Computed values

Within RPBE//r²SCAN+rVV10, the reaction O-H* + (O)2MoCl3* → (O)3MoCl2* + HCl (later ligand exchange; following O-H* + MoCl5 → O-MoCl4* + HCl and then O-H* + O-MoCl4* → (O)2MoCl3* + HCl; the grafted Mo is bonded to two O of the surface) on amorphous SiO₂ with 4.1 OH/nm² (1.45 nm² cell) (remark: not checked against measurements; one patch of a glass that a learned potential made) is found to have a reaction energy including product desorption of 0.43 eV, a ΔE_rxn (adsorbed products, before desorption) of 0.86 eV and an E_des of the gaseous product of -0.43 eV.
Within rev-vdW-DF2, an adlayer of CH3C on Ir(111) (1.03 nm² cell) (remark: a forced packing, past saturation) is found to have a Φ(θ = 10.7 nm⁻²) of 3.07 eV, a mean Bader charge per adsorbate at 10.7 per nm² of -0.28 e, a Φ(θ = 11.6 nm⁻²) of 2.93 eV and a mean Bader charge per adsorbate at 11.6 per nm² of -0.29 e.
Within LAK + Boltzmann transport, bcc Mo(110) with 8.0 F atoms per nm², deposited at random and annealed (mean of 2 samples, 112 Å² surface cell) (remark: the same calculation in r2SCAN missed its lab check) is found to have a diffuse scattering fraction 1 - p (0 for specular scattering) of 0.559, a surface-scattering contribution to the resistivity–thickness product per surface, thick-film limit, averaged over current directions of 6.08 μΩ cm nm, a thickness-normalized surface resistivity contribution, Δρ·t per surface, thick film, [001] current direction of 7.08 μΩ cm nm and a thickness-normalized surface resistivity contribution, Δρ·t per surface, thick film, [11̄0] current direction of 5.08 μΩ cm nm.
Within HSE06 on r²SCAN geometries, an O atom (bonded to 2 In and 2 Ga; 2.84 Å from the defect) at an O vacancy (charge +2; the missing O was bonded to 2 In and 1 Ga; nearest metals In at 2.1 Å, In at 2.2 Å, Ga at 2.2 Å, In at 3.2 Å and In at 3.9 Å) in amorphous In-Ga-Zn oxide (In:Ga:Zn = 4:1:1) (remark: such values missed their lab check; a learned potential made the glass) is found to have a C_Q (e²qQ/h) of ¹⁷O of -3.09 MHz.
An N atom (bonded to 2 C, and to Zr of the surface) of intact adsorbed pyridine on hydroxylated (1̄11) surface of monoclinic ZrO₂ with 4.5 bridging OH groups per nm² (coverage 0.75 per nm²) was studied in r²SCAN ΔSCF on r²SCAN+rVV10 geometries (remark: its lab check passed, but had no case like this), where its nitrogen 1s ionisation energy referred to the adsorbate-free surface's vacuum level after calibration against a single measured line equals 404.51 eV.
Within r2SCAN, Rh on Ta's site in amorphous TaB2 (mean over sites) (remark: a learned potential made the glass) is found to have a Bader charge of Rh of -0.32 e, a QTAIM atomic volume of Rh of 14.9 Å³, a magnetic moment per Rh atom of 0.0 μB and a nearest-neighbor distance of Rh of 2.10 Å.
Within r2SCAN, an H on metal at an O vacancy holding one H (charge -1; with two electrons trapped on metals) in underdense amorphous InGaZnO₄ of density 5.53 g/cm³ (remark: such values missed their lab check, which had only other elements; a learned potential made the glass; some sites may ionize in a larger cell; some sites aren't minima in HSE06; some sites include a lasting rearrangement of the glass; most sites are probably less stable than at charge +1) is found to have a ²H nuclear quadrupole coupling constant C_Q (mean absolute value, 24 sites) of 0.066 MHz, a smallest ²H NMR quadrupolar coupling magnitude C_Q in a set of 24 sites of 0.023 MHz, a ²H C_Q magnitude (max. of 24 sites) of 0.090 MHz, a SD (1σ) of abs(C_Q) for ²H over 24 sites of 0.015 MHz, a size of the quadrupole coupling C_Q of ²H (mean over the 5 sites where it's bonded to 1 Ga) of 0.073 MHz and a size of the quadrupole coupling C_Q of ²H (mean over the 6 sites where it's bonded to 1 Ga and 1 Zn) of 0.073 MHz.
the gas-phase insertion reaction of SiH₂ with RhH(CO)₄ giving Rh(SiH₃)(CO)₄ was studied in r²SCAN-D4//ωB97X-D3(BJ) (remark: the same calculation in ωB97M-V missed its lab check on activation energies; a lower saddle may exist), where its enthalpy of the singlet transition state for step 1 of 2 relative to the separated reactants at 298 K equals -56.4 kJ mol⁻¹.